Computed values

Calculations on TlFeRuTa [F-43m, No. 216] with r2SCAN+rVV10 yield a density of states within about 0.2 eV of the Fermi energy of 0.268 states/eV per atom and a ⟨v<sub>F</sub>⟩ of 1.950 10⁵ m/s.
With DFT-PBEsol, we obtain for UTlF<sub>6</sub> [R-3, No. 148] a c<sub>44</sub> of 4.04 GPa, a maximum local spin moment of 0.838 μB and a Poisson's ratio from the Hill-averaged bulk and shear moduli of 0.287.
With GAM, we obtain for SbInO3 [Pnma] a formation energy of -1.23 eV atom⁻¹.
Calculations on SnZrBa<sub>2</sub>O<sub>6</sub> [P4/mmm, No. 123] with DFT-PBEsol yield a softest optical mode frequency at q = 0 (negative if unstable) of 83.37 1/cm, an average high-frequency dielectric constant of 4.769, an isotropically averaged refractive index n(λ → ∞) of 2.184 and a birefringence Δn (n<sub>e</sub> − n<sub>o</sub>) of 0.005.
With r2SCAN+rVV10, we obtain for IrCo2Cu2Al [Imm2] (remark: doubtful: it includes the strain energy of another functional's geometry) a formation energy of 0.03 eV atom⁻¹.
With DFT-HSE06, we obtain for Bi<sub>2</sub>FeO<sub>6</sub> [Pnnm, No. 58] (at 20 GPa) a maximum local spin moment of 0.998 μB.
With N12-SX, we obtain for K2ZnCoH6 [P-3m1] a maximum local spin moment of 0.789 μB.
Calculations on In<sub>5</sub>Au<sub>3</sub>Ag<sub>3</sub>Pt [P3m1, No. 156] with AM05 yield a theoretical band gap of 0.00 eV.